WTe2, sheet; CHGNet 0.3.0 (machine-learned potential); lowest q = 0 optical phonon frequency ν_opt (minus sign if imaginary) 85.03 1/cm
ThGa (Pnma, orthorhombic), uniaxial [001] strain of -1.5%; PBEsol; density of states within about 0.4 eV of the Fermi energy 0.886 states/eV per atom; elastic strain energy 2.177 meV atom⁻¹; stress along the uniaxial loading direction (positive for tension) -1.866 GPa
InGaO2, sheet; PBEsol (remark: doubtful); conduction band minimum below the vacuum level 6.62 eV
Ta3NbC3Si (Immm, orthorhombic); r2SCAN; a-axis length 4.647 Å; lattice parameter b 4.685 Å; unit cell dimension c 9.247 Å; mass density 11.54 g/cm3; nearest-neighbor distance averaged over all atoms 2.248 Å
Nb3AsP2 (Cm, monoclinic), ordering with Cm symmetry, 42% of pairs unlike; PET-OMAD-S (machine-learned potential); lowest q = 0 optical phonon frequency ν_opt (minus sign if imaginary) 113.3 1/cm
WMoS4, sheet, biaxially strained in plane by -0.75%; GFN1-xTB (tight binding); elastic strain energy 1.306 meV atom⁻¹; average in-plane stress σ2D (+ tensile, − compressive) -0.947 N/m
Ta6MnCoC8 (C2/m, monoclinic), +1% biaxial strain parallel to (100); PBEsol; mean atomic volume 10.2 A^3/atom
MnFePt6 (P4/mmm, tetragonal); vdW-DF; density of states within about 0.2 eV of the Fermi energy 0.803 states/eV per atom; spin polarization near EF 0.54 %; maximum spin magnetic moment on a single atom 3.728 μB